Computed values

| Compound | System | Functional | Remark | Absolute height of the 1st of 2 peaks in the oxygen K-edge absorption spectrum [Mb] | σ_abs at O K-edge peak 2 of 2 [Mb] |
|---|---|---|---|---|---|
| non-crystalline InGaZnO4 formed by cooling at 3 kelvin per picosecond | O atom (neighbours Ga at 1.90 Å (which has 4 O), Ga at 2.02 Å (5 O), In at 2.03 Å (4 O), Zn at 2.36 Å (5 O)), quenched structure 5, no defects, broadening of 1 eV, energy axis shifted so the ZnO peak matches experiment | r2SCAN with a full core hole | not checked against measurements; a learned potential made the glass | 1.11 | 0.55 |